{"formula": "VC2", "sg": "P6/mmm", "case": "on the lattice of VB2", "xc": "DFT-PBEsol", "mean distance to the nearest neighbour [Å]": 1.907, "mean distance from the C site to its 3 nearest neighbours [Å]": 1.721}